DFT results

| Formula | Symmetry | System | Functional | Remark | Result |
|---|---|---|---|---|---|
| rock-salt KCl | Fm-3m | neutral K vacancy, 32-atom cell, K-rich | WC | doubtful: it includes the strain energy of another functional's geometry | formation energy E_f 5.29 eV |
| RbTlO(010) slab | C2/m, monoclinic | slab thickness = 11.0 Å | WC | doubtful: it includes the strain energy of another functional's geometry | surface formation energy 0.35 J/m2 |